Computed values

HSE run on wurtzite AlN [P6₃mc], scandium-boron pair (Sc_Al–B_Al), charge -1, spin 1/2, about C1 symmetry, nucleus: Al with 4 N at 1.88 to 1.90 Å, 5.31 Å from the atom with the most spin (remark: the isotropic part lacks core polarization) finished: isotropic component of the aluminum-27 hyperfine interaction = 53.4 MHz, b(²⁷Al) = (A∥ − A_iso)/2 = 2.14 MHz
HSE run on alpha-Al₂O₃, fluorine-carbon pair (F_O–C_Al), charge +1, spin 1/2, about C1 symmetry, nucleus: Al with 6 O at 1.77 to 2.15 Å, 3.12 Å from the atom with the most spin (remark: the isotropic part lacks core polarization) finished: isotropic component of the aluminum-27 hyperfine interaction = 15.1 MHz, b(²⁷Al) = (A∥ − A_iso)/2 = 1.45 MHz